According to DFT (PBE), the (100) surface of D022 NbAl3 (I4/mmm) (5.8 Å film) has a density of states within about 0.2 eV of the Fermi level of 0.669 states/eV per atom. At the DFT (PBEsol) level, a (010) slab of alumotantite (AlTaO4) (d_slab = 17.1 Å) shows a calculated band gap of 3.2 eV. According to DFT (PBEsol), the neutral phosphorus self-interstitial in Na4HgP2 (R-3m, no. 166) (28-site supercell, all Δμ = 0 relative to the elemental phases) has a defect formation energy of 1.2 eV. According to EAM (force field), W5Re2 (C2/m, no. 12) has a shear modulus (Hill average) of 199.1 GPa and a Young's modulus (Hill average) of 517.0 GPa.